Crystal & Symmetry & Case & Method & Remark & Result \\
\hline
splitting of chemisorbed CH$_2$CH into adsorbed C$_2$H$_2$ and a hydrogen adatom on Si-terminated MoSi$_2$(112) with the tetragonal structure & - & - & r2SCAN+rVV10//rev-vdW-DF2 & the same calculation in rev-vdW-DF2 missed its lab check; the surface itself rearranges & forward activation barrier from the adsorbed reactant 1.47 eV \\
α-Al$_2$O$_3$(0001)-supported Mg_3 cluster (bare support) & - & lowest form found, unreacted with the surface & DFT (PBEsol) & the same calculation in r2SCAN+rVV10 missed its lab check & binding energy per atom relative to isolated adatoms (positive = bound) 0.42 eV; adatom detachment energy (one atom, final state an isolated adatom) 1.33 eV; energy per metal atom referenced to the bulk phase of the metal 0.00 eV; binding energy per atom relative to free atoms (positive = bound) 1.71 eV \\
Si$_{0.25}$Ge$_{0.75}$(001) slab with 2×1 reconstruction and H passivation of the remaining surface sites & - & band of the symmetric Ge-H stretch of GeH3 bonded to Si (2 modes per cell) at the reacting site after the step Ge2H6(g) → GeH3* + GeH3* (at the two atoms of one dimer (bare Si and bare Si)), 2.5 nm² cell & DFT (PBEsol) & the product may have lower forms & intensity-weighted mean harmonic frequency 2055 cm-1 \\
InGaZnO4 & P2/m & Li on Zn's site next to Si on Ga's site, Ga and Zn ordered in rows, charge 0, C1 symmetry, local vibrational mode: the 4th highest of 4 & r2SCAN meta-GGA & its lab check passed, but had no case like this & harmonic frequency 781 cm-1; harmonic frequency with the defect's ²⁸Si replaced by ³⁰Si 774 cm-1 \\
gaseous Zn(tBu) & - & name: (tert-butyl)zinc & ωB97M-V without VV10//ωB97X-D3(BJ) & not checked against measurements & mean electronic polarisability at zero frequency 14.8 Å³ \\
otherwise clean Si(001)-2×1 with one P atom at the nearest like top-layer site not bonded to the site & - & reaction Cl* + H* → HCl(g) (recombinative desorption) at the two atoms of one dimer (Si-Cl and Si-H), 2.36 nm² cell & RPBE//r2SCAN+rVV10 & not checked against measurements & energy of reaction to the separated products 2.38 eV \\
fluorinated β-Ga$_2$O$_3$(010) with 11.6 F/nm² & - & reaction Ga* + 3 F* + 3 C2H6(g) → Ga vacancy + Ga(C2H5)3(g) + 3 HF(g) at a top Ga atom (originally bonded to 3 F and 2 O), 1.37 nm² cell & HSE06-D3(BJ)//r2SCAN+rVV10 & r2SCAN+rVV10 missed its lab check on which materials etch; the surface is metastable, as it has a lower form & overall reaction energy, normalised to the number of atoms removed 7.24 eV \\
gaseous BH3(OMe2) & - & name: (dimethyl ether)trihydridoboron & B2GP-PLYP-D3(BJ)//ωB97X-D3(BJ) & not checked against measurements; the ion is at best metastable & vertical detachment energy (VDE) of the anion as a loosely bound fragment complex 0.18 eV \\
amorphous In-Zn mixed oxide with a molar In-to-Zn ratio of 5:1 & - & O atom (neighbours In at 2.02 Å (which has 5 O), In at 2.09 Å (5 O), In at 2.10 Å (3 O); 2.88 Å from the defect) at an O vacancy (charge 0; the missing O was bonded to 1 In and 2 Zn; nearest metals In at 1.7 Å, Zn at 1.7 Å, Zn at 2.6 Å, In at 3.5 Å and In at 3.6 Å) & r2SCAN meta-GGA & such values missed their lab check; a learned potential made the glass & ¹⁷O quadrupolar coupling constant C_Q 5.48 MHz; quadrupolar asymmetry 0.36 \\
amorphous SiO$_2$ surface with OH at an areal density of 4.1 nm⁻² & - & Si atom (in C7H18NSi, which has no bond to the surface; bonded to N and 3 C) of reacted trimethyl(pyrrolidino)silane (turned into C7H18NSi (with H from the slab, with no bond to the surface)), coverage 0.69 per nm² & HSE06 ΔSCF on r2SCAN+rVV10 geometries & not checked against measurements; one small patch, and a learned potential made the glass; the surface is metastable, as it has a lower form; other products may be lower & core-level Si 2p3/2 binding-energy shift (relative to Si bonded to N and 3 C in gaseous SiMe3(NC4H8)) 1.36 eV \\
reaction of AlH(CH$_3$)$_2$ with HCl to form Al(CH$_3$)$_2$Cl and H$_2$ in the gas phase & - & - & PBE0-D3(BJ)//ωB97X-D3(BJ) & - & enthalpy of reaction at 298 K -159.1 kJ mol⁻¹ \\
gaseous Cu(NHMe) & - & name: (methylamido)copper & ωB97M-V//ωB97X-D3(BJ) & - & energy of the optimised cation relative to the vertically ionised molecule -0.38 eV; energy change on structural relaxation of the anion after vertical electron attachment -0.03 eV \\
gas-phase dissociative ionization e⁻ + MoCp2Me2 → MoCpMe2⁺ + Cp + 2 e⁻ & - & - & ωB97M-V//ωB97X-D3(BJ) & not checked against measurements; a ground state's spin is unsure & 0 K thermochemical threshold energy 9.87 eV \\
orthorhombic Pca2_1 ZrO$_2$ with Y and Ti on 6.25% and 3.12% of the cation sites and compensating V_O on 1.56% of the O sites & - & stress-free, one quasi-random Zr29Y2TiO63 cell, single domain, axis 1 the long one and 3 along the polarization as counted from fluorite & DFT-LDA & not checked against measurements; functionals disagree widely & piezoelectric stress coefficient e$_{33}$ -1.52 C/m2 \\
Au1 Ga1 Li2 & #216 & (110) top surface, current in that plane and perpendicular to [1-10], single crystal with fully diffuse surfaces & r2SCAN + a Boltzmann size-effect model & not checked against measurements; its bulk resistivity comes from a calculation that missed its lab check & ρ$_{film}$ (5 nm, 295 K) 16.7 μΩ-cm; ρ$_{film}$ (10 nm, 295 K) 12.8 μΩ-cm; ρ$_{film}$ (20 nm, 295 K) 10.6 μΩ-cm \\
hydrogen interstitial (H_i) in a-In-Ga-Zn-O with In:Ga:Zn = 1:2:1 & - & 171-atom sample no. 5, Fermi level at the conduction band minimum, against ½H2 & HSE06 hybrid DFT & a learned potential made the glass; not checked against measurements; includes a lasting rearrangement of the glass & minimum formation energy across sites in the -1 charge state (O–H configuration with two electrons trapped nearby) -0.54 eV \\
gaseous Sn(SiH3)2 & - & name: bis(silyl)tin & ωB97M-V//ωB97X-D3(BJ) & not checked against measurements & vertical ionization energy 8.23 eV; adiabatic ionization energy (rearranged cation) 7.38 eV; vertical electron affinity (VEA) 1.71 eV; electron affinity E(optimized neutral) − E(optimized anion) 1.89 eV; E(neutral) − E(anion) at the anion's equilibrium geometry 2.00 eV \\
Si(110), with one H on each top Si atom & - & reaction Si-H* + SiH3Cl → Si-Cl* + SiH4, 1.25 nm² cell & r2SCAN+rVV10 & not checked against measurements & ΔE, separated reactants → adsorbed products -0.16 eV; overall reaction energy, separated reactants to separated products -0.04 eV; byproduct desorption energy, E$_{des}$ 0.12 eV \\
clean Cu(100) single-crystal surface & - & ordered monolayer of the thiol C2H6S (R-SH → RS* + ½ H2, R = ethyl), 3.94 molecules per nm², 1 per cell & BEEF-vdW on rev-vdW-DF2 geometries & this kind of calculation missed its lab check; without the metal adatoms that real thiolates bind; such changes were mostly too negative & overlayer-induced change in work function ΔW -1.61 eV \\
(2×2)-O_hcp/Ru(0001) at θ_O = 0.25 & - & surface Ru atom (bonded to H, O and 9 Ru, and to Ge of the adsorbate; 1.0 Å below the adsorbate-free surface's top heavy atom) beside reacted GeH4 (split into GeH3 (on Ru) and H (on Ru)), coverage 0.99 per nm² & r2SCAN ΔSCF on r2SCAN+rVV10 geometries & its lab check passed, but had no case like this; other products may be lower & Ru 3d5/2 core-level binding energy relative to E$_F$ (calibrated against one experimental peak) 280.01 eV; Ru 3d5/2 binding energy shift relative to the substrate peak 0.02 eV; initial-state part of BE(Ru 3d5/2) − BE(substrate Ru 3d5/2) 0.02 eV; final-state (screening) contribution to the Ru 3d5/2 binding energy shift from the substrate line 0.00 eV \\
M-phase (P21/c) Hf$_{0.5}$Zr$_{0.5}$O$_2$ (011) film with 8 layers of metal ions and vacuum on both sides & - & Hf and Zr in alternate planes, with 2 H2O taken up on each face per 38 Å² cell & r2SCAN+rVV10 & not checked against measurements; sensitive to the arrangement of H & average bond length d$_{avg}$ in cation layer 7 counted from the side where the vacuum level is higher 2.126 angstrom; average bond length d$_{avg}$ in cation layer 8 counted from the side where the vacuum level is higher 2.100 angstrom \\
a-HfO$_2$ slab with 6.7 surface OH per nm² & - & reaction O-H* + HfCl4 → O-HfCl3* + HCl at a full inhibitor layer of aniline (bound by aniline + OH* → C6H6N* + H2O; 4.2 per nm²), 1.19 nm² cell & r2SCAN+rVV10 & not checked against measurements; one patch of a glass that a learned potential made & saddle-point energy relative to the isolated reactants 0.55 eV; activation barrier relative to the adsorbed state 1.16 eV; shift of the transition-state energy by the inhibitor, inhibited less uninhibited surface, each at its best site 2.19 eV; ΔE, separated reactants → adsorbed products -0.69 eV; overall reaction energy, separated reactants to separated products -0.42 eV \\
hydroxylated bixbyite-phase In$_2$O$_3$(111) with 3.4 × 10¹⁴ bridging OH per cm² & - & band of the O-H stretch of weakly hydrogen-bonded OH bonded to three In (the lower in wavenumber of 2 such; one mode per cell) at the reacting site after the step O-H* + HfCl4 → O-HfCl3* + HCl, 1.8 nm² cell & r2SCAN+rVV10 & such values missed their lab check in r2SCAN+rVV10; the product may have lower forms & harmonic vibrational frequency 3561 cm-1; harmonic wavenumber with deuterium substituted for hydrogen 2594 cm-1 \\
entrance-channel complex of Si(CH$_3$)$_3$(OCH$_3$)(g) + Si(NH$_2$)(OSiH$_3$)$_3$(g) → Si(CH$_3$)$_3$(NHSi(OSiH$_3$)$_3$)(g) + CH$_3$OH(g) & - & singlet; second reactant: a molecular model of an amino group on oxide; surface modeled: silicon oxynitride & ωB97X-D3(BJ) & - & S − S(separated reactants) at 298 K and 1 bar -199.6 J/(mol K); Σq_Hirshfeld (atoms of reactant 1) 0.10 e \\
O1 Ti6 & #163 & - & rev-vdW-DF2 & not checked against measurements & formation enthalpy -0.88 eV per atom \\
bare Mo(110) & - & ordered monolayer of the carboxylic acid C3H6O2 (R-COOH → RCOO* + ½ H2, R = ethyl), 3.58 molecules per nm², 1 per cell & BEEF-vdW on rev-vdW-DF2 geometries & not checked against measurements; a carboxylate has bent over, and binds through its carbon too & SAM formation energy per molecule vs the unfunctionalized surface and gas-phase precursor (negative if exothermic) -1.85 eV \\
hexagonal CdSe & - & Zn at an interstitial site, in the growth that favours it most, with chemical potentials relative to the elements of -0.2 eV for Zn & r2SCAN+rVV10 with HSE06 band edges & a lower state may be missing; the guest may have taken a host atom's site; not checked against measurements & formation energy at the VBM for charge state +2 -1.06 eV; formation energy with the Fermi level at midgap 0.53 eV \\
Si0.5Ge0.5(100)-(2×1), with one H on each dimer atom & - & C atom (in C6H18N3Sn; bonded to 3 H and N; one of 6 alike) of reacted Sn(NMe2)4 (split into C6H18N3Sn (on Ge) and C2H6N (on Si)), coverage 0.82 per nm² & PBEsol ΔSCF on r2SCAN+rVV10 geometries & its lab check passed, but had no case like this; one random arrangement of the alloy; other products may be lower & C 1s BE (vs. E$_{vac}$ of the adsorbate-free surface, one-point calibration to experiment) 289.79 eV \\
Al–Cl bond scission on Al-terminated θ-CuAl$_2$(001) (Al(N(CH$_3$)$_2$)2Cl* → Al(N(CH$_3$)$_2$)2* + Cl*) & - & - & RPBE//rev-vdW-DF2 & - & forward activation barrier from the adsorbed reactant 0.52 eV; saddle-point energy with respect to the gaseous reactant -0.80 eV \\
Al_Ti in Ti$_5$Si$_3$(0001) (Si/Ti-terminated, site depth 0.2 Å) & - & - & r2SCAN+rVV10 on rescaled rev-vdW-DF2 geometries & the same calculation in rev-vdW-DF2 missed its lab check on pure metals; the slab may have a lower magnetic state; reference state: run without spin, though it may be magnetic & ΔE$_{seg}$ (this site minus the equivalent site at 5.1 Å depth) -1.20 eV \\
ZrSiO4 & I41/amd & vacancy of Si, charge -3, spin 1/2, about Cs symmetry, nucleus: O with 2 Zr at 1.91 to 1.98 Å, 2.62 Å from the atom with the most spin & PBEsol on HSE06 geometries & this charge is never the stable one & isotropic part of the ¹⁷O hyperfine tensor -6.27 MHz; b(¹⁷O) in A∥ = a + 2b -5.00 MHz; ¹⁷O NQCC 1.85 MHz; ∫(ρ↑ − ρ↓) dV over the atom's Voronoi cell 0.029 electrons \\
the gas-phase dissociative ionization e⁻ + HfCl(NH2)3 → Hf(NH2)3⁺ + Cl + 2 e⁻ & - & - & ωB97M-V//ωB97X-D3(BJ) & not checked against measurements & 0 K thermochemical threshold energy 11.32 eV \\